Relaxed structures from a DFT study of Sc on Hf's site next to Ta on Hf's site in HfO2 (Pca21)

They can include metastable forms and reference structures, such as a clean host or a free molecule. Learned potentials proposed many of the starting structures, and made any amorphous part.

A periodic cell (Hf46O96ScTa, charge -1, net moment 1 μB), relaxed in DD-r2SCAN (21.2% exact exchange):
144
Lattice="-5.2256 -10.0338 5.043 -5.2256 5.0169 -10.086 5.2256 -5.0169 -10.086" pbc="T T T"
Hf -0.174 -1.164 -17.643
O -1.394 -4.825 -16.392
O -1.383 0.204 -16.391
O -0.703 -2.152 -15.834
Hf -2.444 -6.185 -15.126
Hf 0.166 -3.84 -15.128
Hf -2.468 -1.149 -15.134
O -3.829 -5.216 -13.866
O -1.215 -4.825 -13.873
O -3.835 -0.209 -13.855
O -1.225 0.196 -13.87
O -4.528 -7.879 -13.308
O -1.913 -7.175 -13.316
O -4.537 -2.867 -13.308
O 0.697 -2.855 -13.322
O -1.92 -2.158 -13.316
Hf -2.782 -8.865 -12.604
Hf -5.399 -6.188 -12.599
Hf -0.166 -6.184 -12.606
Hf -2.786 -3.843 -12.605
Hf 2.442 -3.85 -12.606
Hf -0.179 -1.166 -12.611
Hf -2.805 1.168 -12.611
O -1.401 -4.829 -11.353
O -4.004 -10.229 -11.346
O -1.393 -9.835 -11.346
O -4.012 -5.211 -11.345
O 1.213 -5.207 -11.349
O 3.823 -4.821 -11.342
O -4.015 -0.196 -11.341
O -1.4 0.199 -11.337
O -3.309 -7.879 -10.793
O -5.913 -7.168 -10.782
O -0.695 -7.177 -10.798
O -3.314 -2.865 -10.794
O 1.913 -2.856 -10.804
O -5.923 -2.154 -10.786
O -0.706 -2.163 -10.822
O -3.304 2.149 -10.766
Hf -2.439 -11.198 -10.08
Hf -5.059 -8.866 -10.083
Hf 0.176 -8.859 -10.079
Hf -2.441 -6.189 -10.081
Hf 2.776 -6.177 -10.075
Hf -5.062 -3.848 -10.082
Hf 0.162 -3.836 -10.079
Hf -2.442 -1.176 -10.088
Hf -5.056 1.171 -10.081
O -3.829 -10.223 -8.824
O -1.213 -9.842 -8.823
O -3.828 -5.214 -8.824
O 1.389 -5.191 -8.83
O -6.441 -4.82 -8.819
O -1.214 -4.839 -8.837
O 4.009 -4.827 -8.823
O -3.823 -0.194 -8.824
O -1.202 0.148 -8.802
O -6.44 0.192 -8.824
O -1.917 -12.192 -8.27
O -4.531 -7.878 -8.268
O 0.699 -7.872 -8.268
O -7.141 -7.173 -8.258
O -1.915 -7.185 -8.276
O 3.305 -7.173 -8.264
O -4.526 -2.858 -8.272
O 0.692 -2.826 -8.303
O -7.142 -2.156 -8.265
O -1.894 -2.197 -8.315
O -4.532 2.154 -8.258
Hf -0.173 -11.204 -7.557
Hf -2.784 -8.861 -7.552
Hf 2.44 -8.861 -7.555
Hf -5.399 -6.189 -7.558
Hf -8.009 -3.85 -7.559
Hf -2.77 -3.864 -7.56
Hf -5.391 -1.172 -7.563
Hf -2.781 1.167 -7.559
Hf -0.165 -6.168 -7.542
Hf 2.413 -3.833 -7.534
Ta -0.217 -1.194 -7.506
O -4.018 -10.23 -6.3
O 1.215 -10.231 -6.303
O -1.404 -9.85 -6.299
O -9.235 -5.211 -6.299
O -4.022 -5.206 -6.301
O 1.242 -5.24 -6.314
O -1.421 -4.858 -6.327
O -6.625 -4.823 -6.299
O -4.003 -0.192 -6.306
O -1.385 0.251 -6.281
O -3.302 -2.856 -5.752
O -0.696 -2.106 -5.812
O -0.699 -12.193 -5.743
O -3.315 -7.879 -5.744
O 1.92 -7.891 -5.735
O -5.92 -7.173 -5.737
O -0.699 -7.189 -5.746
O -8.534 -2.862 -5.741
O 1.927 -2.859 -5.75
O -5.92 -2.156 -5.749
O -3.31 2.162 -5.748
Hf 0.163 -13.884 -5.035
Hf -2.458 -11.208 -5.026
Hf -5.057 -8.875 -5.025
Hf 0.165 -8.869 -5.033
Hf -7.667 -6.189 -5.038
Hf -2.435 -6.176 -5.037
Hf -5.055 -3.848 -5.04
Sc 0.18 -3.846 -5.012
Hf -2.434 -1.161 -5.046
O -3.841 -10.227 -3.774
O -1.221 -9.847 -3.779
O -9.054 -5.213 -3.779
O -3.84 -5.212 -3.783
O -6.444 -4.824 -3.78
O -1.242 -4.833 -3.779
O -3.831 -0.189 -3.787
O -1.215 0.193 -3.777
O -1.91 -12.195 -3.224
O -4.535 -7.875 -3.219
O -7.137 -7.18 -3.223
O -1.918 -7.189 -3.223
O -4.524 -2.858 -3.231
O 0.706 -2.85 -3.179
O -1.913 -2.155 -3.24
Hf -2.795 -8.878 -2.515
Hf -5.391 -6.182 -2.514
Hf -0.175 -6.17 -2.537
Hf -2.769 -3.853 -2.533
Hf -0.166 -1.178 -2.514
O -1.402 -9.844 -1.258
O -4.001 -5.206 -1.262
O -1.393 -4.819 -1.257
O -4.013 -10.24 -1.246
O -3.31 -7.877 -0.701
O -5.912 -7.154 -0.691
O -3.305 -2.855 -0.706
O -0.698 -2.151 -0.692
Hf -2.457 -11.219 0.003
Hf -5.055 -8.866 0.002
Hf -2.439 -6.186 0.002
O -3.829 -10.222 1.266
O -3.827 -5.208 1.262
O -4.529 -7.875 1.827

A periodic cell (Hf46O96ScTa, charge +1, net moment 1 μB), relaxed in r2SCAN:
144
Lattice="-5.2462 -10.0603 5.0588 -5.2462 5.0301 -10.1176 5.2462 -5.0301 -10.1176" pbc="T T T"
Hf -0.172 -1.162 -17.705
O -1.421 -4.842 -16.436
O -1.396 0.208 -16.423
O -0.7 -2.164 -15.882
Hf -2.463 -6.207 -15.169
Hf 0.165 -3.857 -15.17
Hf -2.443 -1.17 -15.167
O -3.876 -5.265 -13.877
O -1.234 -4.835 -13.907
O -3.836 -0.198 -13.908
O -1.211 0.187 -13.905
O -1.934 -7.202 -13.356
O -4.542 -2.871 -13.357
O 0.708 -2.87 -13.345
O -1.921 -2.171 -13.345
O -4.576 -7.793 -13.248
Hf 2.468 -3.878 -12.66
Hf -2.783 -8.89 -12.625
Ta -5.422 -6.216 -12.641
Hf -0.175 -6.201 -12.644
Hf -2.796 -3.859 -12.645
Hf -0.164 -1.176 -12.644
Hf -2.79 1.171 -12.641
O -4.033 -10.254 -11.364
O -1.41 -9.861 -11.378
O -4.092 -5.264 -11.411
O 1.206 -5.196 -11.381
O 3.829 -4.867 -11.4
O -1.433 -4.849 -11.376
O -4.025 -0.212 -11.379
O -1.403 0.184 -11.378
O -5.912 -7.164 -10.888
O -3.305 -7.915 -10.789
O -0.694 -7.19 -10.823
O -3.315 -2.895 -10.82
O 2.013 -2.848 -10.815
O -5.953 -2.175 -10.837
O -0.67 -2.175 -10.823
O -3.309 2.145 -10.815
Hf -2.461 -11.232 -10.112
Hf -5.074 -8.888 -10.108
Hf 0.179 -8.876 -10.119
Hf -2.451 -6.218 -10.102
Hf 2.804 -6.193 -10.113
Hf -5.088 -3.855 -10.11
Hf 0.168 -3.871 -10.103
Hf -2.45 -1.178 -10.114
Hf -5.068 1.169 -10.115
O -3.84 -5.221 -8.866
O 1.401 -5.226 -8.851
O -6.474 -4.837 -8.86
O -1.206 -4.832 -8.853
O -6.462 0.191 -8.85
O -1.21 0.185 -8.852
O -3.841 -10.249 -8.84
O -1.217 -9.855 -8.85
O 4.009 -4.831 -8.83
O -3.834 -0.201 -8.849
O -1.915 -12.22 -8.28
O -4.545 -7.887 -8.294
O 0.7 -7.899 -8.289
O -7.156 -7.209 -8.331
O -1.92 -7.187 -8.288
O 3.322 -7.198 -8.289
O -4.552 -2.866 -8.301
O 0.74 -2.843 -8.319
O -7.174 -2.17 -8.298
O -1.914 -2.175 -8.301
O -4.546 2.171 -8.298
Hf -0.158 -11.212 -7.633
Hf -2.797 -8.879 -7.579
Hf 2.459 -8.881 -7.583
Hf -5.425 -6.195 -7.589
Hf -0.161 -6.199 -7.585
Hf -8.066 -3.859 -7.576
Hf -2.798 -3.858 -7.588
Hf 2.466 -3.87 -7.587
Hf -5.425 -1.175 -7.584
Hf -0.173 -1.176 -7.582
Hf -2.799 1.175 -7.586
O -4.032 -10.254 -6.307
O 1.186 -10.266 -6.305
O -1.411 -9.875 -6.299
O -9.238 -5.276 -6.333
O -4.029 -5.228 -6.328
O 1.232 -5.222 -6.324
O -6.654 -4.819 -6.318
O -1.402 -4.832 -6.326
O -4.044 -0.192 -6.319
O -1.413 0.192 -6.325
O -0.723 -12.284 -5.792
O -3.324 -7.896 -5.763
O 1.929 -7.909 -5.751
O -5.956 -7.186 -5.777
O -0.696 -7.193 -5.773
O -3.336 -2.862 -5.777
O 1.937 -2.866 -5.765
O -8.637 -2.837 -5.771
O -5.976 -2.176 -5.763
O -0.698 -2.169 -5.774
O -3.322 2.161 -5.755
Hf -5.091 -8.871 -5.056
Hf 0.177 -8.869 -5.057
Hf -7.714 -6.193 -5.054
Hf -2.453 -6.195 -5.065
Hf -5.079 -3.865 -5.055
Hf 0.176 -3.856 -5.051
Hf -2.458 -1.177 -5.06
Sc 0.188 -14.033 -5.045
Hf -2.484 -11.18 -5.031
O -3.822 -10.225 -3.781
O -1.15 -9.93 -3.766
O -9.085 -5.194 -3.765
O -3.837 -5.226 -3.793
O -6.465 -4.837 -3.789
O -1.215 -4.843 -3.795
O -3.848 -0.206 -3.793
O -1.223 0.198 -3.8
O -1.908 -7.219 -3.263
O -1.921 -2.172 -3.25
O -1.889 -12.173 -3.17
O -4.554 -7.889 -3.232
O -7.172 -7.195 -3.23
O -4.554 -2.867 -3.235
O 0.704 -2.869 -3.233
Hf -2.805 -8.859 -2.503
Hf -5.421 -6.196 -2.524
Hf -0.166 -6.198 -2.532
Hf -2.792 -3.854 -2.527
Hf -0.169 -1.17 -2.518
O -4.037 -10.254 -1.261
O -1.403 -9.886 -1.287
O -4.029 -5.222 -1.258
O -1.404 -4.841 -1.266
O -3.324 -7.895 -0.714
O -5.948 -7.184 -0.697
O -3.321 -2.856 -0.71
O -0.695 -2.171 -0.7
Hf -2.469 -11.226 -0.001
Hf -5.09 -8.889 -0.003
Hf -2.448 -6.199 0.005
O -3.848 -10.248 1.258
O -3.839 -5.222 1.272
O -4.549 -7.884 1.801

A periodic cell (Hf46O96ScTa), relaxed in r2SCAN:
144
Lattice="-5.2462 -10.0603 5.0588 -5.2462 5.0301 -10.1176 5.2462 -5.0301 -10.1176" pbc="T T T"
Hf -0.173 -1.143 -17.725
O -1.41 -4.84 -16.438
O -1.396 0.212 -16.43
O -0.699 -2.159 -15.888
Hf -2.465 -6.221 -15.18
Hf 0.162 -3.855 -15.173
Hf -2.442 -1.169 -15.173
O -3.877 -5.265 -13.882
O -1.234 -4.832 -13.906
O -3.837 -0.195 -13.908
O -1.212 0.189 -13.907
O -1.937 -7.201 -13.354
O -4.545 -2.872 -13.354
O 0.691 -2.869 -13.352
O -1.93 -2.168 -13.35
O -4.572 -7.786 -13.242
Hf -2.798 -3.86 -12.65
Hf -2.786 -8.893 -12.629
Ta -5.424 -6.209 -12.647
Hf -0.18 -6.204 -12.645
Hf 2.454 -3.869 -12.641
Hf -0.169 -1.175 -12.643
Hf -2.794 1.175 -12.642
O -4.036 -10.251 -11.371
O -1.411 -9.863 -11.376
O -4.095 -5.264 -11.415
O 1.19 -5.217 -11.379
O -1.44 -4.852 -11.375
O 3.81 -4.874 -11.405
O -4.029 -0.208 -11.379
O -1.407 0.189 -11.381
O -5.911 -7.161 -10.889
O -3.306 -7.916 -10.786
O -0.697 -7.2 -10.819
O -3.324 -2.895 -10.822
O 1.923 -2.873 -10.811
O -5.951 -2.174 -10.834
O -0.706 -2.171 -10.829
O -3.314 2.155 -10.82
Hf -2.454 -11.237 -10.107
Hf -5.074 -8.888 -10.113
Hf 0.175 -8.893 -10.101
Hf -2.448 -6.223 -10.098
Hf 2.798 -6.191 -10.114
Hf -5.09 -3.856 -10.11
Hf 0.162 -3.86 -10.114
Hf -2.456 -1.178 -10.118
Hf -5.072 1.174 -10.114
O -3.846 -10.251 -8.85
O -3.84 -5.222 -8.867
O 1.393 -5.229 -8.851
O -6.468 -4.842 -8.857
O -1.213 0.191 -8.858
O -1.216 -9.871 -8.833
O -1.216 -4.834 -8.846
O 4.002 -4.813 -8.843
O -3.836 -0.195 -8.848
O -6.458 0.194 -8.85
O -1.936 -12.225 -8.292
O -4.547 -7.889 -8.298
O 0.7 -7.895 -8.285
O -7.157 -7.209 -8.329
O -1.92 -7.191 -8.285
O 3.323 -7.189 -8.29
O -4.548 -2.866 -8.301
O 0.726 -2.852 -8.305
O -7.167 -2.17 -8.297
O -1.917 -2.17 -8.301
O -4.545 2.181 -8.304
Hf -0.178 -11.254 -7.552
Hf -2.795 -8.89 -7.584
Hf 2.459 -8.885 -7.583
Hf -5.423 -6.2 -7.582
Hf -0.163 -6.197 -7.584
Hf -8.063 -3.854 -7.562
Hf -2.793 -3.858 -7.59
Hf 2.459 -3.873 -7.592
Hf -5.418 -1.171 -7.582
Hf -0.167 -1.169 -7.592
Hf -2.797 1.18 -7.587
O -4.027 -10.26 -6.321
O 1.213 -10.24 -6.311
O -1.417 -9.837 -6.29
O -9.253 -5.256 -6.332
O -4.025 -5.224 -6.328
O 1.231 -5.217 -6.324
O -6.645 -4.827 -6.32
O -1.401 -4.828 -6.321
O -4.034 -0.189 -6.321
O -1.408 0.195 -6.329
O -0.722 -12.21 -5.77
O -3.329 -7.887 -5.771
O 1.927 -7.897 -5.75
O -5.959 -7.191 -5.772
O -0.691 -7.183 -5.763
O -8.576 -2.85 -5.78
O -3.323 -2.863 -5.773
O 1.94 -2.866 -5.759
O -5.943 -2.16 -5.758
O -0.693 -2.162 -5.774
O -3.324 2.163 -5.761
Sc 0.156 -13.923 -5.072
Hf -2.44 -11.25 -5.063
Hf -5.079 -8.882 -5.062
Hf 0.174 -8.875 -5.06
Hf -7.727 -6.178 -5.055
Hf -2.451 -6.196 -5.063
Hf -5.076 -3.858 -5.057
Hf -2.453 -1.171 -5.058
Hf 0.174 -3.849 -5.049
O -3.818 -10.239 -3.794
O -1.154 -9.922 -3.756
O -9.092 -5.177 -3.771
O -3.836 -5.225 -3.791
O -6.464 -4.832 -3.79
O -1.214 -4.842 -3.792
O -3.847 -0.201 -3.791
O -1.221 0.197 -3.8
O -1.913 -7.219 -3.261
O -1.923 -2.173 -3.25
O -1.891 -12.178 -3.167
O -4.554 -7.892 -3.237
O -7.178 -7.186 -3.231
O -4.554 -2.867 -3.234
O 0.701 -2.864 -3.231
Hf -2.806 -8.878 -2.522
Hf -5.422 -6.199 -2.528
Hf -0.17 -6.202 -2.53
Hf -2.795 -3.851 -2.521
Hf -0.171 -1.158 -2.511
O -4.033 -10.254 -1.265
O -1.404 -9.884 -1.283
O -4.035 -5.227 -1.257
O -1.409 -4.845 -1.264
O -3.321 -7.898 -0.716
O -5.948 -7.192 -0.708
O -3.324 -2.864 -0.705
O -0.701 -2.174 -0.703
Hf -2.468 -11.224 0.001
Hf -5.085 -8.888 -0.001
Hf -2.457 -6.201 0.011
O -3.845 -10.25 1.257
O -3.83 -5.219 1.275
O -4.553 -7.89 1.808

A periodic cell (Hf46O96ScTa, charge -1, net moment 1 μB), relaxed in r2SCAN:
144
Lattice="-5.2462 -10.0603 5.0588 -5.2462 5.0301 -10.1176 5.2462 -5.0301 -10.1176" pbc="T T T"
Hf -0.175 -1.167 -17.701
O -1.403 -4.836 -16.441
O -1.394 0.207 -16.44
O -0.704 -2.158 -15.883
Hf -2.452 -6.201 -15.176
Hf 0.167 -3.849 -15.178
Hf -2.477 -1.152 -15.184
O -3.84 -5.232 -13.908
O -1.216 -4.836 -13.914
O -3.846 -0.212 -13.896
O -1.226 0.199 -13.911
O -1.922 -7.195 -13.357
O -4.557 -2.874 -13.351
O 0.698 -2.861 -13.363
O -1.93 -2.165 -13.357
O -4.548 -7.899 -13.35
Hf -0.18 -1.169 -12.653
Hf -2.817 1.171 -12.652
Hf -2.793 -8.888 -12.646
Hf -5.421 -6.204 -12.641
Hf -0.167 -6.2 -12.648
Hf -2.798 -3.854 -12.648
Hf 2.451 -3.86 -12.646
O -4.024 -10.257 -11.379
O -1.403 -9.858 -11.38
O -4.033 -5.227 -11.379
O 1.213 -5.223 -11.382
O -1.411 -4.839 -11.387
O 3.833 -4.832 -11.374
O -4.035 -0.198 -11.375
O -1.41 0.202 -11.369
O -0.707 -2.169 -10.857
O -3.32 -7.899 -10.827
O -5.935 -7.189 -10.816
O -0.696 -7.196 -10.832
O -3.327 -2.871 -10.83
O 1.922 -2.862 -10.836
O -5.945 -2.161 -10.82
O -3.316 2.156 -10.8
Hf -2.448 -11.228 -10.114
Hf -5.078 -8.89 -10.117
Hf 0.178 -8.883 -10.113
Hf -2.45 -6.206 -10.116
Hf 2.787 -6.193 -10.108
Hf -5.082 -3.859 -10.117
Hf 0.161 -3.845 -10.112
Hf -2.452 -1.18 -10.123
Hf -5.075 1.174 -10.115
O 1.4 -5.203 -8.854
O -1.215 -4.853 -8.864
O -3.84 -10.252 -8.85
O -1.213 -9.866 -8.849
O -3.839 -5.231 -8.85
O -6.461 -4.832 -8.844
O 4.03 -4.838 -8.848
O -3.833 -0.197 -8.85
O -1.201 0.147 -8.824
O -6.46 0.194 -8.849
O -1.926 -12.225 -8.295
O -4.551 -7.898 -8.293
O 0.701 -7.891 -8.294
O -7.171 -7.192 -8.283
O -1.924 -7.205 -8.302
O 3.317 -7.192 -8.289
O -4.545 -2.864 -8.298
O 0.686 -2.831 -8.323
O -7.172 -2.162 -8.291
O -1.903 -2.207 -8.345
O -4.551 2.161 -8.284
Hf -0.175 -11.234 -7.583
Hf -2.795 -8.884 -7.578
Hf 2.449 -8.885 -7.581
Hf -5.421 -6.206 -7.583
Hf -0.166 -6.185 -7.568
Hf -8.041 -3.861 -7.585
Hf -2.782 -3.876 -7.587
Hf 2.423 -3.842 -7.559
Hf -5.412 -1.175 -7.59
Hf -2.793 1.17 -7.584
Ta -0.223 -1.199 -7.528
O -4.039 -10.259 -6.318
O 1.215 -10.26 -6.321
O -1.414 -9.874 -6.317
O 1.242 -5.255 -6.331
O -9.276 -5.226 -6.317
O -4.041 -5.222 -6.319
O -1.43 -4.869 -6.345
O -6.656 -4.834 -6.317
O -4.023 -0.193 -6.324
O -1.391 0.264 -6.293
O -0.7 -12.226 -5.761
O -3.327 -7.899 -5.762
O 1.929 -7.911 -5.753
O -5.941 -7.193 -5.754
O -0.7 -7.209 -5.763
O -8.566 -2.868 -5.758
O -3.313 -2.862 -5.772
O 1.935 -2.865 -5.767
O -5.941 -2.162 -5.767
O -0.698 -2.114 -5.836
O -3.322 2.17 -5.766
Hf 0.164 -13.921 -5.053
Hf 0.166 -8.892 -5.051
Hf -7.696 -6.206 -5.055
Hf -2.444 -6.193 -5.055
Hf -5.073 -3.857 -5.058
Hf -2.443 -1.162 -5.066
Hf -2.467 -11.236 -5.044
Hf -5.076 -8.899 -5.043
Sc 0.182 -3.861 -5.03
O -3.852 -10.257 -3.783
O -1.221 -9.871 -3.789
O -9.085 -5.228 -3.789
O -3.85 -5.228 -3.793
O -6.464 -4.835 -3.79
O -1.243 -4.846 -3.789
O -3.841 -0.192 -3.797
O -1.215 0.195 -3.785
O -1.921 -2.163 -3.253
O -1.921 -12.227 -3.233
O -4.554 -7.895 -3.228
O -7.166 -7.201 -3.233
O -1.927 -7.209 -3.233
O -4.543 -2.864 -3.241
O 0.708 -2.857 -3.189
Hf -2.806 -8.901 -2.526
Hf -5.412 -6.198 -2.524
Hf -0.176 -6.187 -2.547
Hf -2.78 -3.863 -2.543
Hf -0.168 -1.181 -2.524
O -4.034 -10.271 -1.251
O -1.412 -9.869 -1.26
O -4.021 -5.221 -1.264
O -1.403 -4.83 -1.259
O -3.322 -7.898 -0.704
O -5.932 -7.17 -0.691
O -3.316 -2.861 -0.708
O -0.7 -2.158 -0.694
Hf -2.465 -11.248 0.001
Hf -5.074 -8.889 0
Hf -2.448 -6.203 0
O -3.839 -10.251 1.271
O -3.837 -5.224 1.268
O -4.547 -7.895 1.833
